Calculations on the (10-10) surface of AgCuNiSn (R-3m) (3.8 Å film) with DFT (LDA) (remark: doubtful: it includes the strain energy of another functional's geometry) yield a surface energy γ of 1.64 J/m2.
Calculations on a (010)-oriented surface of BiSb$_3$Te$_6$ (P2$_1$/m) (slab thickness = 4.3 Å) with HISS (remark: doubtful: it includes the strain energy of another functional's geometry) yield a surface energy γ of 0.11 J/m2.
With DFT (PBEsol), we obtain for a (010)-oriented surface of Al$_5$Zn$_2$Ba (Immm) (slab thickness = 11.0 Å) a surface energy γ of 0.94 J/m2.
Calculations on a (001)-oriented surface of Bi$_2$HgSn$_2$ (P-1) (slab thickness = 5.7 Å) with DFT (LDA) yield a surface energy γ of 0.67 J/m2.
With HSEsol, we obtain for the (11-20) surface of YNi2CuGa4 (R-3m) (6.1 Å film) (remark: doubtful: it includes the strain energy of another functional's geometry) a surface energy γ of 1.39 J/m2.
With HSEsol, we obtain for a (110)-oriented surface of Pd$_5$Fe$_3$ (P4/mmm) (slab thickness = 3.8 Å) (remark: doubtful: it includes the strain energy of another functional's geometry) a surface energy γ of 1.82 J/m2.
Calculations on a (100)-oriented surface of In$_4$CuPd (I422) (slab thickness = 13.2 Å) with r2SCAN+SOC (remark: doubtful: it includes the strain energy of another functional's geometry) yield a surface energy γ of 0.82 J/m2.
Calculations on a (101)-oriented surface of RhNb (P4/mmm) (slab thickness = 6.8 Å) with DFT (PBEsol) yield a surface energy γ of 2.55 J/m2.